{"formula": "BaHgO₂", "sg": "No. 166", "xc": "DFT-HSE06", "magnetic moment per atom [μB/atom]": 0.00}
{"formula": "Na₃CrF₆", "sg": "No. 163", "xc": "r2SCAN+U", "remark": "the magnetic order is undecided", "magnetic moment per atom [μB/atom]": 0.30}
{"formula": "ScVO₃", "sg": "No. 62", "xc": "DFT-PBE", "magnetic moment per atom [μB/atom]": 0.40}
{"formula": "CsCrOF₂", "sg": "No. 63", "xc": "r2SCAN+rVV10", "magnetic moment per atom [μB/atom]": 0.00}
{"formula": "ordered Mn₂Br₂.₅Cl₂.₅", "sg": "No. 8", "xc": "r2SCAN+rVV10", "magnetic moment per atom [μB/atom]": 1.29}
{"formula": "Sc₂CoAl₄Ge₂", "sg": "No. 139", "xc": "DFT-r2SCAN", "magnetic moment per atom [μB/atom]": 0.00}
{"formula": "TiTa₂NbS₂", "sg": "No. 99", "xc": "r2SCAN+rVV10", "magnetic moment per atom [μB/atom]": 0.00}
{"formula": "ScGa(BO₃)₂", "sg": "No. 148", "xc": "DFT-PBE", "magnetic moment per atom [μB/atom]": 0.00}
{"formula": "Hf₃Sn₂S₈", "sg": "No. 166", "xc": "DFT-PBE", "magnetic moment per atom [μB/atom]": 0.00}
{"formula": "Cu₂InVS₄", "sg": "No. 3", "xc": "DFT-r2SCAN", "magnetic moment per atom [μB/atom]": 0.00}
{"formula": "CaPt₂Al", "sg": "No. 194", "xc": "DFT-r2SCAN", "magnetic moment per atom [μB/atom]": 0.00}
{"formula": "MnTa₂N₄", "sg": "No. 227", "xc": "DFT-r2SCAN", "magnetic moment per atom [μB/atom]": 0.00}
{"formula": "KFeO₂", "sg": "No. 122", "xc": "DFT-PBE", "magnetic moment per atom [μB/atom]": 0.00}
{"formula": "ThMn12-type ZrFe₁₂", "sg": "No. 139", "xc": "DFT-r2SCAN", "magnetic moment per atom [μB/atom]": 2.31}
{"formula": "MgMnSe₂", "sg": "No. 115", "xc": "DFT-r2SCAN", "magnetic moment per atom [μB/atom]": 0.00}
{"formula": "BaFe₅O₇", "sg": "No. 1", "xc": "r2SCAN+U", "magnetic moment per atom [μB/atom]": 0.31}
{"formula": "NiTiN₂", "sg": "No. 141", "xc": "DFT-r2SCAN", "magnetic moment per atom [μB/atom]": 0.00}
{"formula": "YPt2Be2", "sg": "I4/mmm", "xc": "DFT-r2SCAN", "magnetic moment per atom [μB/atom]": 0.00}
{"formula": "KZnP", "sg": "No. 194", "xc": "HSEsol", "magnetic moment per atom [μB/atom]": 0.00}
{"formula": "Sc₃VH₁₁", "sg": "No. 123", "xc": "DFT-r2SCAN", "magnetic moment per atom [μB/atom]": 0.00}
{"formula": "SrFeH₈", "sg": "No. 68", "xc": "DFT-r2SCAN", "magnetic moment per atom [μB/atom]": 0.00}
{"formula": "ordered Ga₀.₆Al₀.₄As", "sg": "No. 44", "xc": "DFT-r2SCAN", "magnetic moment per atom [μB/atom]": 0.00}
{"formula": "TiBr₃", "sg": "No. 193", "xc": "r2SCAN+rVV10", "remark": "the magnetic order is undecided", "magnetic moment per atom [μB/atom]": 0.25}
{"formula": "Ca₄TiN₄", "sg": "No. 2", "xc": "DFT-PBE", "magnetic moment per atom [μB/atom]": 0.00}
{"formula": "TiNiBe", "sg": "No. 62", "xc": "DFT-r2SCAN", "magnetic moment per atom [μB/atom]": 0.00}
{"formula": "LiBaP", "sg": "No. 194", "xc": "LAK", "magnetic moment per atom [μB/atom]": 0.00}
{"formula": "Th₂SbTe", "sg": "No. 123", "xc": "DFT-r2SCAN", "magnetic moment per atom [μB/atom]": 0.00}
{"formula": "LiScPdIn", "sg": "No. 216", "xc": "DFT-PBE", "magnetic moment per atom [μB/atom]": 0.00}
{"formula": "GdZnSn₂", "sg": "No. 129", "xc": "DFT-r2SCAN", "magnetic moment per atom [μB/atom]": 0.00}
{"formula": "VReGe₂As₂", "sg": "No. 11", "xc": "DFT-r2SCAN", "magnetic moment per atom [μB/atom]": 0.00}
{"formula": "Cs2MnF5", "sg": "P4/mmm", "xc": "r2SCAN+U", "magnetic moment per atom [μB/atom]": 0.00}
{"formula": "Eu₂AsBr", "sg": "No. 166", "xc": "DFT-PBE", "magnetic moment per atom [μB/atom]": 3.50}